We ran PBEsol on HSE06 geometries on substitutional mercury on the silicon site (Hg_{Si}) in zinc blende Si₀.₅Ge₀.₅ in #216 (an ordered alloy, charge 0, spin 1, about C3v symmetry, nucleus: Si with 4 Ge at 2.40 Å, 5.97 Å from the atom with the most spin, mean of 6 alike) (remark: the ground state is unsure) and found that its site spin magnetisation (Voronoi-cell integration) is 0.017 electrons.

When the gas-phase abstraction Al(CH3CH(CH3)O)(CH3)2 + H → Al(CH3CH(CH3)O)(CH2)(CH3) + H2 is calculated with transition-state theory with Eckart tunneling on ωB97M-V//ωB97X-D3(BJ), the base-10 logarithm of the high-pressure-limit probability of reaction per collision at 100 °C is -6.7, the base-10 logarithm of the high-pressure-limit probability of reaction per collision at 200 °C is -5.9, the base-10 logarithm of the high-pressure-limit probability of reaction per collision at 300 °C is -5.3 and the base-10 logarithm of the high-pressure-limit probability of reaction per collision at 400 °C is -4.9.

We ran HISS on C on O's site next to interstitial Li in α-quartz SiO2 in P3221 (net spin 2 μB at charge +1 and 1 μB at charge 0, in a metastable form at charge +1) (remark: the pair isn't bound at some charges) and found that its total mass-weighted distortion ΔQ (+1/0) is 1.95 amu^½ Å and its maximum ionic displacement between the +1 and 0 charge states is 0.22 angstrom.

When antipolar Pbca-HfO₂ with 12.5% of the host cations replaced by titanium (epitaxially strained to the (111) plane of the polar phase at 0% biaxial strain, in its own lowest-energy orientation, single Hf₂₈Ti₄O₆₄ SQS) is calculated with r²SCAN+rVV10, the average AIM (Bader) charge of Ti is 2.36 e, the average AIM (Bader) charge of Hf is 2.73 e and the average AIM (Bader) charge of O is -1.34 e.

When substitutional lanthanum on the hafnium site neighboring a hydrogen interstitial (La_{Hf}–Hᵢ) in hafnon (HfSiO₄) (charge +1, spin 1/2, about C1 symmetry, nucleus: Hf with 8 O at 2.03 to 2.30 Å, 2.08 Å from the atom with the most spin) is calculated with PBEsol on HSE06 geometries (remark: the defect's images may have set the spin's place; the isotropic part lacks core polarization), the A_iso(¹⁷⁷Hf) is -12.6 MHz and the dipolar ¹⁷⁷Hf hyperfine coupling constant T (A∥ = a_iso + 2T) is -0.44 MHz.

When Rh(EtCp)(cod) adsorbed on Rh(211) precovered with 1.1 (EtCp) per nm² (1.78 nm² cell, cod: 1,5-cyclooctadiene) is calculated with rev-vdW-DF2 (remark: this method missed its lab check on clean surfaces; an adsorbate's ring lies on the surface, and has nearly left its metal; an adsorbed state may be short-lived), the shift in adsorption energy vs. the clean surface (positive if weaker) is 0.61 eV.

We ran ωB97M-V//ωB97X-D3(BJ) on Cl⁻ loss from gaseous NbCl₅(py) upon electron attachment to leave NbCl₄(py) (py: pyridine) (remark: not checked against measurements) and found that its thermochemical reaction threshold ΔE(0 K) is -0.80 eV.

We ran HSE06 on r²SCAN geometries on a Zn atom (bonded to 4 O; 3.42 Å from the defect) at an O vacancy holding one H (charge -1; as H on metal; the missing O was bonded to 2 In and 2 Zn; nearest metals Zn at 1.9 Å, In at 1.9 Å, Zn at 2.1 Å, In at 2.4 Å and Zn at 2.7 Å) in amorphous In-Zn oxide (In:Zn = 1:3) (remark: such values missed their lab check; a learned potential made the glass; it may ionize in a larger cell; metals trap two of the electrons, and in HSE06 such forms are almost never as stable as charge +1) and found that its QCC C_Q for Zn-67 is 16.8 MHz.

We ran PBEsol on r²SCAN geometries on silver diffusing by the vacancy mechanism in Nb1 Si2 in #180 (substitutional on the Nb site, paired with a Nb vacancy, chemical potentials limited by the elemental phases or spontaneous vacancy formation, competing compounds neglected) (remark: the same calculation in r2SCAN missed its lab check; an upper bound; diffusion in real samples may be far faster) and found that its activation energy of diffusion with equilibrium vacancies, Nb-rich is 8.52 eV and its activation energy of diffusion with equilibrium vacancies, Si-rich is 6.54 eV.

We ran DFT-PBEsol on migration of the Y_{B}–V_{B} pair in c-BN (path: the lowest for long-range travel, charge -3) (remark: not checked against measurements) and found that its migration barrier is 4.51 eV, its migration volume (positive if pressure raises the barrier) is 0.9 Å^3, its strain derivative of the migration barrier for biaxial strain in the (001) plane (tensile positive), minimum over orientations is -147 meV/%, its strain derivative of the migration barrier for biaxial strain in the (001) plane (tensile positive), maximum over orientations is 196 meV/%, its min. dE_m/dε over orientations (uniaxial stress ∥ [110], tensile ε > 0) is -224 meV/% and its largest (most positive) strain coefficient of the migration energy among orientations, under uniaxial tension along [110] is 223 meV/%.

When the Ir(cod)Cp/purge/H₂O/purge cycle for thermal ALD of Ir on Ir(211) (doses: 10 Pa for 2 s then 100 Pa for 10 s, with 5 s purges, cod: 1,5-cyclooctadiene) is calculated with a mean-field microkinetic model on RPBE//rev-vdW-DF2 (worse than guessing on published processes) (remark: this model missed its lab check; every site acts as a step edge in the model; the precursor already loosens a ligand as it lands; the model has no sink for the precursor's carbon, so any that stays limits growth), the minimum temperature of the ALD window, scanned from 50 to 400 °C is 300 °C.

When an O atom (bonded to 1 In and 2 Ga; 2.71 Å from the defect) at an O vacancy (charge +2; the missing O was bonded to 2 In, 1 Ga and 1 Zn; nearest metals In at 2.3 Å, In at 2.5 Å, Ga at 2.5 Å, Zn at 2.5 Å and In at 3.3 Å) in amorphous In-Ga-Zn oxide (In:Ga:Zn = 1:2:1) is calculated with LAK on r²SCAN geometries (remark: such values missed their lab check; a learned potential made the glass), the ¹⁷O C_Q is 5.22 MHz.